First-principles data

The reaction O-H* + O-SiH3* → (O)2SiH2* + H2 (later ligand exchange; following O-H* + SiH3(NiPr2) → O-SiH3* + HNiPr2; the grafted Si is bonded to one O of the surface) on hydroxylated m-HfO2(001) with 7.6 bridging OH per nm² (periodic cell with a 1.06 nm² cross section) was studied in rev-vdW-DF2//r²SCAN+rVV10 (remark: r2SCAN+rVV10 missed its lab check on barriers; may be largely strain), where its activation energy E_a equals 0.81 eV and its reverse barrier from the adsorbed products equals 0.69 eV.